La$_2$Zn$_4$InAl$_3$ (P$\bar{4}$m2, No. 115) by r2SCAN meta-GGA => Re(ε) at 633 nm 2.3, absorptive part ε$_2$ of the complex permittivity for 633 nm light 27
Nb$_5$B$_2$S$_2$ (Cmce, No. 64) by r2SCAN meta-GGA => Re(ε) at 633 nm 2.8, absorptive part ε$_2$ of the complex permittivity for 633 nm light 20
La$_4$S$_2$Br$_3$ (P$\bar{3}$m1, No. 164) by r²SCAN+rVV10 => Re(ε) at 633 nm -4.3, absorptive part ε$_2$ of the complex permittivity for 633 nm light 3.0
CoPtP (P4/nmm, No. 129) by r2SCAN meta-GGA => Re(ε) at 633 nm 4.9, absorptive part ε$_2$ of the complex permittivity for 633 nm light 14
Ni$_2$SnAs (Pmmn, No. 59) by r2SCAN meta-GGA => Re(ε) at 633 nm -5.3, absorptive part ε$_2$ of the complex permittivity for 633 nm light 17
SmRu$_3$B$_2$ (P6/mmm, No. 191) by r2SCAN meta-GGA => Re(ε) at 633 nm -2.2, absorptive part ε$_2$ of the complex permittivity for 633 nm light 15
Lu3GaSe2 (Immm) by r2SCAN meta-GGA => Re(ε) at 633 nm 2.8, absorptive part ε$_2$ of the complex permittivity for 633 nm light 11
Nb6Ru5Cu (Immm) by r2SCAN meta-GGA => Re(ε) at 633 nm 2.2, absorptive part ε$_2$ of the complex permittivity for 633 nm light 31
LaZnSn (P6$_3$/mmc, No. 194) by r2SCAN meta-GGA => Re(ε) at 633 nm 3.2, absorptive part ε$_2$ of the complex permittivity for 633 nm light 23
VAl$_2$ (I4$_1$/amd, No. 141) by r2SCAN meta-GGA => Re(ε) at 633 nm 2.1, absorptive part ε$_2$ of the complex permittivity for 633 nm light 17
BaRuSn$_3$ (I4mm, No. 107) by r2SCAN meta-GGA => Re(ε) at 633 nm -2.1, absorptive part ε$_2$ of the complex permittivity for 633 nm light 14
Zr3Ru5B2 (P4/mbm) by r2SCAN meta-GGA => Re(ε) at 633 nm 17, absorptive part ε$_2$ of the complex permittivity for 633 nm light 21
Mg$_4$PtAg$_2$ (R$\bar{3}$m, No. 166) by r2SCAN meta-GGA => Re(ε) at 633 nm -16, absorptive part ε$_2$ of the complex permittivity for 633 nm light 17
Sc$_2$Zn$_{16}$Sn (R3m, No. 160) by r2SCAN meta-GGA => Re(ε) at 633 nm 4.2, absorptive part ε$_2$ of the complex permittivity for 633 nm light 34
Au3In (Pmmn) by r2SCAN meta-GGA => Re(ε) at 633 nm -8.1, absorptive part ε$_2$ of the complex permittivity for 633 nm light 10
Hf$_2$Pd$_3$Hg (P4mm, No. 99) by r2SCAN meta-GGA => Re(ε) at 633 nm 10, absorptive part ε$_2$ of the complex permittivity for 633 nm light 13
Al$_3$TiN$_4$ (Pm$\bar{3}$m, No. 221) by r2SCAN meta-GGA => Re(ε) at 633 nm 0.61, absorptive part ε$_2$ of the complex permittivity for 633 nm light 0.28
LaCr$_2$Si$_2$C (P4/mmm, No. 123) by r2SCAN meta-GGA => Re(ε) at 633 nm 7.1, absorptive part ε$_2$ of the complex permittivity for 633 nm light 17
Mg$_3$Pd$_2$Ga$_9$ (Immm, No. 71) by r2SCAN meta-GGA => Re(ε) at 633 nm -12, absorptive part ε$_2$ of the complex permittivity for 633 nm light 35
VWNiIr (Pmmm, No. 47) by r2SCAN meta-GGA => Re(ε) at 633 nm 0.94, absorptive part ε$_2$ of the complex permittivity for 633 nm light 39
Ni$_2$Ir (Immm, No. 71) by r2SCAN meta-GGA => Re(ε) at 633 nm -15, absorptive part ε$_2$ of the complex permittivity for 633 nm light 30
CaPt3As (P4/nmm) by r2SCAN meta-GGA => Re(ε) at 633 nm -0.86, absorptive part ε$_2$ of the complex permittivity for 633 nm light 24
Sc$_2$AlB$_2$ (Cmmm, No. 65) by r2SCAN meta-GGA => Re(ε) at 633 nm 5.6, absorptive part ε$_2$ of the complex permittivity for 633 nm light 15
PrSi (Pnma, No. 62) by r2SCAN meta-GGA => Re(ε) at 633 nm 8.0, absorptive part ε$_2$ of the complex permittivity for 633 nm light 15
Ca$_2$AuGa$_{12}$ (P4/mmm, No. 123) by r2SCAN meta-GGA => Re(ε) at 633 nm 2.0, absorptive part ε$_2$ of the complex permittivity for 633 nm light 29
Hf$_2$TiC$_2$ (C2/m, No. 12) by r2SCAN meta-GGA => Re(ε) at 633 nm 2.2, absorptive part ε$_2$ of the complex permittivity for 633 nm light 13
Cu2TaS4 (P-42m) by r²SCAN+rVV10 => Re(ε) at 633 nm 5.7, absorptive part ε$_2$ of the complex permittivity for 633 nm light 2.0
Y$_3$MgIn$_4$Te$_8$ (R$\bar{3}$m, No. 166) by r²SCAN+rVV10 => Re(ε) at 633 nm 14, absorptive part ε$_2$ of the complex permittivity for 633 nm light 3.5
Tb$_3$Al (Pm$\bar{3}$m, No. 221) by r2SCAN meta-GGA => Re(ε) at 633 nm -13, absorptive part ε$_2$ of the complex permittivity for 633 nm light 21
LaCu$_7$Zn$_5$ (Imm2, No. 44) by r2SCAN meta-GGA => Re(ε) at 633 nm -15, absorptive part ε$_2$ of the complex permittivity for 633 nm light 14
Rb$_4$CePa$_3$S$_{12}$ (Im$\bar{3}$m, No. 229) by r²SCAN+rVV10 => Re(ε) at 633 nm 8.1, absorptive part ε$_2$ of the complex permittivity for 633 nm light 2.8
MgPd$_3$Ga$_2$ (P4/mmm, No. 123) by r2SCAN meta-GGA => Re(ε) at 633 nm -7.7, absorptive part ε$_2$ of the complex permittivity for 633 nm light 4.9